| formula | system | theory | remark | result |
|---|---|---|---|---|
| the gas-phase reaction AlHF2 → AlF2 + H | - | PBE0-D3(BJ) | - | r(Al-H), leaving ligand, reactant geometry 1.557 Å; cumulative Wiberg-Mayer bond order of the leaving ligand to the remaining fragment 0.89; relaxed force constant of the bond that breaks 236 N/m; sum of Bader atomic charges over the leaving ligand in the reactant -0.69 e; non-ZPE-corrected dissociation energy to fragments in their unrelaxed geometries 352 kJ mol⁻¹ |
| gaseous Ga(dmamp) | dmamp: 1-dimethylamino-2-methyl-2-propoxo | PBE0-D3(BJ) | - | molecular dipole moment 3.94 D; HOMO level -5.86 eV; calculated E_gap (HOMO-LUMO) 5.25 eV; zero-point vibrational correction 523.4 kJ mol⁻¹; standard molar entropy at 298 K 440 J/(mol K); harmonic vibrational frequency of the most intense IR band 2996 cm-1 |
| H_fcc/Ru(0001) at θ_H = 1 | C atom (in C8H25N4Ti, which has no bond to the surface; bonded to 3 H and N; one of 8 alike) of reacted Ti(NMe2)4 (turned into C8H25N4Ti (with H from the slab, with no bond to the surface)), θ = 0.99 nm⁻² | r2SCAN on r2SCAN+rVV10 geometries | other products may be lower | ground-state Bader charge of C 0.25 e; max–min spread in initial-state C 1s chemical shifts among like atoms 0.96 eV |
| gas-phase dissociation BMe2(OCH2CF3) → BMe(OCH2CF3) + CH3 | - | ωB97M-V//ωB97X-D3(BJ) | not checked against measurements | BDE at 0 K 4.51 eV |
| pristine NiAl(110) | surface Al atom (bonded to 6 Ni and 4 Al, and to O of the adsorbate; level with the adsorbate-free surface's top heavy atom; one of 2 alike) beside reacted H2O2 (split into 2 × OH (on Al and Ni)), θ = 1.08 nm⁻² | PBEsol ΔSCF on r2SCAN+rVV10 geometries | its lab check passed, but had no case like this; its calibration, in a metal, may not carry over; other products may be lower | Fermi-referenced Al 2p3/2 XPS binding energy calibrated to a single measured peak 72.93 eV |
| bare AlN(0001)-2×2 surface with Al adatoms | neutral B atom on Al's site, periodic surface cell, 1.00 nm² | r2SCAN+rVV10 | - | mean length of the B atom's bonds to the host (in an adatom's place) 2.09 Å; mean length of the B atom's bonds to the host (in the top atomic layer (a site that bears an adatom)) 1.78 Å; mean length of the B atom's bonds to the host (in the top atomic layer (a threefold site)) 1.54 Å; avg. B-host bond length (B in atomic layer 3) 1.66 Å; mean length of the B atom's bonds to the host (in the fifth atomic layer) 1.67 Å |
| amorphous Ga-Zn-O with Ga:Zn = 5:1 | O atom (of a hydroxyl; neighbours Ga at 2.08 Å (which has 5 O), Ga at 2.10 Å (5 O), Ga at 2.14 Å (5 O); H at 0.970 Å; 0.97 Å from the defect) at interstitial H (charge +1; as a hydroxyl; nearest metals Ga at 2.5 Å, Ga at 2.5 Å, Zn at 2.5 Å, Zn at 2.5 Å and Ga at 2.6 Å) | r2SCAN ΔSCF | a learned potential made the glass; includes a lasting rearrangement of the glass; without the cell's charged background, about 0.2 eV higher per unit of positive charge | O 1s chemical shift in binding energy, referenced to the average of all O sites in the defect-free film 1.57 eV |
| gas-phase dissociative electron attachment e⁻ + ZnEtPh → ZnEt⁻ + Ph | - | r2SCAN-D4//ωB97X-D3(BJ) | not checked against measurements | thermodynamic threshold energy at 0 K 2.54 eV |
| amorphous InGaZnO4 | Zn atom (bonded to 5 O; 3.54 Å from the defect) at an O vacancy holding one H (charge +1; as H on metal; the missing O was bonded to 1 In, 2 Ga and 1 Zn; nearest metals Ga at 1.9 Å, Zn at 2.1 Å, In at 2.3 Å, Ga at 2.5 Å and Ga at 2.9 Å) | r2SCAN | such values missed their lab check; a learned potential made the glass | C_Q(⁶⁷Zn) -16.8 MHz; quadrupolar asymmetry parameter η_Q 0.08 |
| amorphous oxide with a metal composition of In:Ga:Zn = 2:1:1 | In atom (bonded to 6 O; 2.76 Å from the defect) at interstitial H (charge +1; as a hydroxyl; nearest metals In at 2.4 Å, In at 2.5 Å, Ga at 2.6 Å, In at 2.8 Å and In at 3.0 Å) | LAK on r2SCAN geometries | such values missed their lab check, which had only other elements; a learned potential made the glass | indium-115 quadrupolar coupling C_Q 200 MHz |
| a-HfO₂ (6.7 OH/nm²) | reaction O-H* + Ru(EtCp)2 → O-Ru(EtCp)* + EtCpH (Ru(EtCp)2 = bis(ethylcyclopentadienyl)ruthenium) at a full inhibitor layer of aniline (bound by aniline + OH* → C6H6N* + H2O; 4.2 per nm²), simulation cell cross-section 1.19 nm² | optB88-vdW//r2SCAN+rVV10 | not checked against measurements; from a constrained structure, not a true saddle; one patch of a glass that a learned potential made | transition-state energy referenced to the reactants at infinite separation 4.32 eV; activation barrier relative to the adsorbed state 5.32 eV; E_TS(inhibited) − E_TS(uninhibited), each at its best site 3.91 eV |
| tetragonal (P42/nmc) HfO2 with Mg on 3.12% of the cation sites and compensating vacancies on 1.56% of the O sites | stress-free, one quasi-random Hf31MgO63 cell | r2SCAN+rVV10 | not checked against measurements | short lattice constant of the pseudocubic cell 5.052 Å; middle pseudocubic lattice parameter 5.054 Å; long-axis lattice parameter of the pseudocubic cell 5.162 Å |